DFT (PBEsol) run on cubic diamond (carbon), under biaxial strain of -1% in the (111) plane finished: lowest optical phonon at the zone centre (negative if imaginary) = 1312 cm⁻¹, mean electronic relative permittivity = 5.848, long-wavelength refractive index (mean over directions) = 2.418, birefringence (extraordinary less ordinary index) = 0.025 [measured: unstrained C (diamond, Fd-3m): electronic permittivity = 5.7 (from n squared), refractive index = 2.42 (visible light); unstrained C (graphite, P63/mmc): size of the birefringence = 0.5 (single crystal)]
DFT (PBE) run on CrTeMo2O12 (I4mm) finished: formation energy = -1.4 eV/atom
WC run on AuCuSn2 (Pnnm) finished: density of states within about 0.2 eV of the Fermi level = 0.323 states/eV per atom
TPSS run on Ni4MgS6 (R-3) (remark: doubtful: it includes the strain energy of another functional's geometry) finished: formation energy = -0.4 eV/atom